amorphous InGaZnO_x (In/Ga/Zn molar ratio 2/1/1), Ga atom (bonded to 4 O; 2.39 Å from the defect) at interstitial H (charge -1; as a hydroxyl; nearest metals Ga at 2.3 Å, Ga at 2.4 Å, Zn at 2.6 Å, Zn at 2.6 Å and Zn at 2.6 Å) / r2SCAN (remark: not checked against measurements; a learned potential made the glass; it may ionize in a larger cell; metals trap two of the electrons, and in HSE06 such forms are almost never as stable as charge +1; without the cell's charged background, about 0.2 eV higher per unit of positive charge; with the core hole its sign may differ) / initial-state Ga 1s core-level binding energy shift relative to the Ga average in the defect-free film 0.20 eV / ΔE_B(Ga 1s, initial state) with respect to the same site in the defect-free cell 0.36 eV
BH2F(ads) on Rh(211) / rev-vdW-DF2 (remark: some starts fell apart, so it may be short-lived) / d_min(B–Rh), adsorbate B to surface Rh 2.08 angstrom / d_min(H–Rh), adsorbate H to surface Rh 1.67 angstrom / B–H bond distance in the adsorbate 1.47 angstrom / B–F bond distance in the adsorbate 1.33 angstrom
amorphous HfO2 film surface with an areal OH density of 6.7/nm², reaction O-H* + Ru(tmm)(CO)3 → O-Ru(CO)3(tmm·H)* (Ru(tmm)(CO)3 = tricarbonyl(trimethylenemethane)ruthenium) at a full inhibitor layer of trimethoxy(propyl)silane (bound by Si(nPr)(OMe)3 + H* → SiC5H13O2* + CH4O; 2.5 per nm²), 1.19 nm² slab cell, gas phase at 10 Pa / transition-state theory on rev-vdW-DF2//r2SCAN+rVV10 (remark: not checked against measurements; from a constrained structure, not a true saddle; one patch of a glass that a learned potential made; with estimated vibrations) / common logarithm of the forward reaction rate coefficient (per second, from the adsorbed state) at 250 °C -23.7
amorphous-phase InGaZnO4, O atom (bonded to 1 In, 2 Ga and 1 Zn; 2.44 Å from the defect) at interstitial H (charge -1; as a hydroxyl; nearest metals Ga at 2.3 Å, Ga at 2.4 Å, Zn at 2.4 Å, In at 2.6 Å and Zn at 2.7 Å) / r2SCAN (remark: not checked against measurements; a learned potential made the glass; it may ionize in a larger cell; metals trap two of the electrons, and in HSE06 such forms are almost never as stable as charge +1; includes a lasting rearrangement of the glass; without the cell's charged background, about 0.2 eV higher per unit of positive charge; with the core hole its sign may differ) / initial-state O 1s core-level binding energy shift relative to the O average in the defect-free film 0.02 eV / ΔE_B(O 1s, initial state) with respect to the same site in the defect-free cell -0.24 eV